Simulation summary

crystal & space group & theory & compression modulus [GPa] \\
\hline
monoclinic V2Se9 & C2/c, monoclinic & r²SCAN+rVV10 & 20 \\
triclinic K18Ni10Sn11O40 & P1, triclinic & r²SCAN+U & 99 \\
gamma-Ni31Si12 & - & r2SCAN meta-GGA & 223 \\
tetragonal Ca2HgN2 & I4/mmm, tetragonal & r²SCAN+rVV10 & 88 \\